Computed values

| Compound | Theory | Remark | Result |
|---|---|---|---|
| a single Co adatom at an A step (with a square microfacet) of Ir(111) | DFT (PBEsol) | the same calculation in r2SCAN+rVV10 missed its lab check on barriers | hop barrier on the terrace at the top of the step 0.295 eV; hopping activation energy along the base of the step 0.983 eV; E_hop for descent over the step (from the upper edge) 0.451 eV; ES barrier for descent by hopping, E_saddle(step) − E_saddle(terrace) 0.053 eV; exchange barrier for interlayer transport down the step, measured from the upper-edge site 0.947 eV; additional step-edge barrier for exchange descent, taken as descent saddle energy minus terrace saddle energy 0.550 eV |
| a single Ti adatom at an A step (with a square microfacet) of Al(111) | r2SCAN+rVV10 | this method missed its lab check on barriers; the adatom is metastable, as it's lower once it enters or rearranges the surface | hop barrier on the terrace at the top of the step 0.137 eV; hopping activation energy along the base of the step 0.392 eV; E_hop for descent over the step (from the upper edge) 0.744 eV; ES barrier for descent by hopping, E_saddle(step) − E_saddle(terrace) 0.545 eV; exchange barrier for interlayer transport down the step, measured from the upper-edge site 0.025 eV; additional step-edge barrier for exchange descent, taken as descent saddle energy minus terrace saddle energy -0.174 eV |
| isolated Cr adatom on Pt(111) at an A step (square microfacet) | DFT (PBEsol) | the same calculation in r2SCAN+rVV10 missed its lab check on barriers | hop barrier on the terrace at the top of the step 0.157 eV; hopping activation energy along the base of the step 0.735 eV; E_hop for descent over the step (from the upper edge) 0.463 eV; ES barrier for descent by hopping, E_saddle(step) − E_saddle(terrace) 0.288 eV; exchange barrier for interlayer transport down the step, measured from the upper-edge site 0.212 eV; additional step-edge barrier for exchange descent, taken as descent saddle energy minus terrace saddle energy 0.038 eV |
| isolated Mg adatom on Ag(111) at an A step (square microfacet) | RPBE | the same calculation in r2SCAN+rVV10 missed its lab check on barriers | hop barrier on the terrace at the top of the step 0.035 eV; hopping activation energy along the base of the step 0.225 eV; E_hop for descent over the step (from the upper edge) 0.244 eV; ES barrier for descent by hopping, E_saddle(step) − E_saddle(terrace) 0.226 eV; exchange barrier for interlayer transport down the step, measured from the upper-edge site 0.148 eV; additional step-edge barrier for exchange descent, taken as descent saddle energy minus terrace saddle energy 0.130 eV |
| a single W adatom at an A step (with a square microfacet) of Zr(0001) | r2SCAN+rVV10 | this method missed its lab check on barriers; the search for paths was incomplete; the adatom is metastable, as it's lower once it enters or rearranges the surface; it may sink or react before it hops; a saddle lies slightly off the traced path; the slab's magnetism may be an artefact | hop barrier on the terrace at the top of the step 0.258 eV; hopping activation energy along the base of the step 0.994 eV |
| isolated Pd adatom on Cu(111) at an A step (square microfacet) | r2SCAN+rVV10 | this method missed its lab check on barriers | hop barrier on the terrace at the top of the step 0.066 eV; hopping activation energy along the base of the step 0.385 eV; E_hop for descent over the step (from the upper edge) 0.831 eV; ES barrier for descent by hopping, E_saddle(step) − E_saddle(terrace) 0.750 eV; exchange barrier for interlayer transport down the step, measured from the upper-edge site 0.273 eV; additional step-edge barrier for exchange descent, taken as descent saddle energy minus terrace saddle energy 0.192 eV |
| lone Zn adatom at a B-type step edge on the Zn(0001) surface | RPBE | the same calculation in r2SCAN+rVV10 missed its lab check on barriers | hop barrier on the terrace at the top of the step 0.013 eV; hopping activation energy along the base of the step 0.199 eV; E_hop for descent over the step (from the upper edge) 0.007 eV; ES barrier for descent by hopping, E_saddle(step) − E_saddle(terrace) -0.006 eV; exchange barrier for interlayer transport down the step, measured from the upper-edge site 0.171 eV; additional step-edge barrier for exchange descent, taken as descent saddle energy minus terrace saddle energy 0.158 eV |
| isolated Ir adatom at the B-type step (triangular microfacet) on Pd(111) | DFT (PBEsol) | the same calculation in r2SCAN+rVV10 missed its lab check on barriers; the adatom is metastable, as it's lower once it enters or rearranges the surface | hop barrier on the terrace at the top of the step 0.076 eV; hopping activation energy along the base of the step 0.719 eV; E_hop for descent over the step (from the upper edge) 0.826 eV; ES barrier for descent by hopping, E_saddle(step) − E_saddle(terrace) 0.728 eV; exchange barrier for interlayer transport down the step, measured from the upper-edge site 0.021 eV; additional step-edge barrier for exchange descent, taken as descent saddle energy minus terrace saddle energy -0.077 eV |
| single nickel adatom at a close-packed step of V(110) | RPBE | the same calculation in r2SCAN+rVV10 missed its lab check on barriers; the adatom is metastable, as it's lower once it enters or rearranges the surface | hop barrier on the terrace at the top of the step 0.316 eV; hopping activation energy along the base of the step 0.326 eV; E_hop for descent over the step (from the upper edge) 1.109 eV; ES barrier for descent by hopping, E_saddle(step) − E_saddle(terrace) 0.940 eV; exchange barrier for interlayer transport down the step, measured from the upper-edge site 0.406 eV; additional step-edge barrier for exchange descent, taken as descent saddle energy minus terrace saddle energy 0.237 eV |
| isolated Fe adatom on Ru(0001) at an A step (square microfacet) | r2SCAN+rVV10 | this method missed its lab check on barriers; the slab's magnetism may be an artefact | hop barrier on the terrace at the top of the step 0.229 eV; hopping activation energy along the base of the step 0.649 eV; E_hop for descent over the step (from the upper edge) 0.616 eV; ES barrier for descent by hopping, E_saddle(step) − E_saddle(terrace) 0.653 eV; exchange barrier for interlayer transport down the step, measured from the upper-edge site 0.653 eV; additional step-edge barrier for exchange descent, taken as descent saddle energy minus terrace saddle energy 0.689 eV |
| single indium adatom at a close-packed step of Ta(110) | DFT (PBEsol) | the same calculation in r2SCAN+rVV10 missed its lab check on barriers | hop barrier on the terrace at the top of the step 0.127 eV; hopping activation energy along the base of the step 0.244 eV; E_hop for descent over the step (from the upper edge) 0.562 eV; ES barrier for descent by hopping, E_saddle(step) − E_saddle(terrace) 0.394 eV; exchange barrier for interlayer transport down the step, measured from the upper-edge site 0.771 eV; additional step-edge barrier for exchange descent, taken as descent saddle energy minus terrace saddle energy 0.603 eV |
| a single Ru adatom at a B step (with a triangular microfacet) of Hf(0001) | RPBE | the same calculation in r2SCAN+rVV10 missed its lab check on barriers; the adatom is metastable, as it's lower once it enters or rearranges the surface | hop barrier on the terrace at the top of the step 0.224 eV; hopping activation energy along the base of the step 0.119 eV; ES barrier for descent by hopping, E_saddle(step) − E_saddle(terrace) 1.361 eV; additional step-edge barrier for exchange descent, taken as descent saddle energy minus terrace saddle energy -0.016 eV |